Computed values

## ordered Mg0.5Zn0.5O in R-3m
DFT-LDA results
remark: doubtful: it includes the strain energy of another functional's geometry
relative energy vs. P-3m1 ordering: -2.268 meV per atom

## Al2 C1 N1 Zr4 in P-31m
BLYP results
remark: doubtful: it includes the strain energy of another functional's geometry
relative energy vs. P-3m1 ordering: -15.72 meV per atom